Formula; Space group; Method; Birefringence in HSE06; Refractive index in HSE06; observed
Gd6O12W; R-3, No. 148; HSE06, on the structure from r²SCAN, of the electrons alone, at long wavelengths; 0.052; 2.034; -
AsO7P2Rb; C2, No. 5; HSE06, on the structure from r²SCAN, of the electrons alone, at long wavelengths; 0.143; 1.569; -
zincblende SiSn; -; HSE06, on the structure from r²SCAN+rVV10, of the electrons alone, at long wavelengths; 0.000; 3.695; -
LiZnGeTaN4; I-4; HSE06, on the structure from r²SCAN, of the electrons alone, at long wavelengths; 0.151; 2.327; -
GePtSe; P213, No. 198; HSE06, on the structure from r²SCAN+rVV10, of the electrons alone, at long wavelengths; 0.000; 4.286; -
Ge4La3N11Ti2; P4bm, No. 100; HSE06, on the structure from r²SCAN, of the electrons alone, at long wavelengths; 0.085; 2.375; -
Ba2ClF7Zn2; P21/m, No. 11; HSE06, on the structure from r²SCAN, of the electrons alone, at long wavelengths; 0.035; 1.577; -
diindium pentatelluride(I); -; HSE06, on the structure from r²SCAN+rVV10, of the electrons alone, at long wavelengths; 0.827; 3.359; -
1T-zirconium disulphide; -; HSE06, on the structure from r²SCAN+rVV10, of the electrons alone, at long wavelengths; 0.752; 2.710; refractive index = 1.74 (along c)
CaSnTe2; P4/mmm, No. 123; HSE06, on the structure from r²SCAN+rVV10, of the electrons alone, at long wavelengths; 0.287; 4.478; -
TiSnO4; Pbca; HSE06, on the structure from r²SCAN, of the electrons alone, at long wavelengths; 0.024; 2.160; -
C3Si; P42/nmc, No. 137; HSE06, on the structure from r²SCAN, of the electrons alone, at long wavelengths; 0.077; 2.056; -